Calculated properties

Task: estimate the r2SCAN with independent particles and HSE06's gap, where absorption reaches 1 per μm result for ScSbTe [Pnma, orthorhombic] (gap: HSE06, wavelength: 589, thickness: 500) (remark: by direct transitions alone, 0.57 eV above the indirect gap).
Answer: absorption onset (α = 1 μm⁻¹) 0.78 eV

Task: estimate the r2SCAN with independent particles and HSE06's gap, where absorption reaches 1 per μm result for CdGeO3 [C2/c, monoclinic] (remark: by direct transitions alone, 0.50 eV above the indirect gap).
Answer: absorption onset (α = 1 μm⁻¹) 3.82 eV

Q: What does r2SCAN with independent particles and r2SCANh's gap, where absorption reaches 1 per μm give for chalcopyrite-type ZnGeP2 (gap: own, wavelength: 589, thickness: 500) (remark: by direct transitions alone, 0.54 eV above the indirect gap)?
A: The absorption onset (α = 1 μm⁻¹) is 2.47 eV.

Q: What does r2SCAN+rVV10 with independent particles and HSE06's gap, where absorption reaches 1 per μm give for InSbSe [Pm, monoclinic] (remark: by direct transitions alone, 0.44 eV above the indirect gap)?
A: The absorption onset (α = 1 μm⁻¹) is 1.80 eV.

Q: What does r2SCAN with independent particles and HSE06's gap, where absorption reaches 1 per μm give for K3Lu(PO4)2 [P-3, trigonal] (gap: HSE06, wavelength: 589, thickness: 500) (remark: 0.98 eV above the gap)?
A: The absorption onset (α = 1 μm⁻¹) is 7.91 eV.

Task: estimate the r2SCAN with independent particles and HSE06's gap, where absorption reaches 1 per μm result for LiCu5I6 [C2].
Answer: absorption onset (α = 1 μm⁻¹) 3.04 eV

Task: estimate the r2SCAN with independent particles and r2SCAN's gap, where absorption reaches 1 per μm result for BiCd2O2(AsO4) [Cmc21, orthorhombic] (gap: own, wavelength: 589, thickness: 500) (remark: by direct transitions alone, 0.24 eV above the indirect gap).
Answer: absorption onset (α = 1 μm⁻¹) 3.02 eV

Task: estimate the r2SCAN+rVV10 with independent particles and HSE06's gap, where absorption reaches 1 per μm result for Cu2ZnSiS4 [Pmn21, orthorhombic].
Answer: absorption onset (α = 1 μm⁻¹) 2.99 eV

Q: What does r2SCAN+rVV10 with independent particles and HSE06's gap, where absorption reaches 1 per μm give for InSiS3 [P-31m, trigonal] (remark: by direct transitions alone, 0.82 eV above the indirect gap)?
A: The absorption onset (α = 1 μm⁻¹) is 2.93 eV.

Q: What does r2SCAN with independent particles and HSE06's gap, where absorption reaches 1 per μm give for PaTaO5 [Pbcm, orthorhombic] (remark: 0.45 eV above the gap)?
A: The absorption onset (α = 1 μm⁻¹) is 4.61 eV.

Q: What does r2SCAN+U with independent particles and r2SCAN+U's gap, where absorption reaches 1 per μm give for Sc3VO6 [Ia-3, cubic] (gap: own, wavelength: 589, thickness: 50)?
A: The absorption onset (α = 1 μm⁻¹) is 1.82 eV.

Q: What does r2SCAN+rVV10 with independent particles and G0W0's gap, where absorption reaches 1 per μm give for chalcostibite CuSbS2 [Pnma, orthorhombic] (gap: G0W0, wavelength: 589, thickness: 30) (remark: by direct transitions alone, 0.09 eV above the indirect gap)?
A: The absorption onset (α = 1 μm⁻¹) is 1.26 eV.

Q: What does r2SCAN with independent particles and HSE06's gap, where absorption reaches 1 per μm give for scheelite-type LiYMo2O8 [I-4, tetragonal]?
A: The absorption onset (α = 1 μm⁻¹) is 4.89 eV.

Q: What does r2SCAN with independent particles and HSE06's gap, where absorption reaches 1 per μm give for KTaOBr4 [C2, monoclinic]?
A: The absorption onset (α = 1 μm⁻¹) is 3.45 eV.

Task: estimate the r2SCAN with independent particles and HSE06's gap, where absorption reaches 1 per μm result for K2Zn3Se4 [Ibam] (remark: by direct transitions alone, 0.11 eV above the indirect gap).
Answer: absorption onset (α = 1 μm⁻¹) 3.04 eV

Task: estimate the r2SCAN+rVV10 with independent particles and HSE06's gap, where absorption reaches 1 per μm result for Mg3HgSe4 [P-43m, cubic] (gap: HSE06, wavelength: 589, thickness: 500).
Answer: absorption onset (α = 1 μm⁻¹) 2.35 eV